[r²SCAN] Ti3Pd12Zn (space group P4/mmm, tetragonal): interband part of Im ε(ω) at a photon energy of 3 eV = 27, interband part of Im ε(ω) at a photon energy of 5 eV = 6.2
[r²SCAN] Cu5Ga4 (space group P-1, triclinic): interband part of Im ε(ω) at a photon energy of 3 eV = 8.9, interband part of Im ε(ω) at a photon energy of 5 eV = 8.5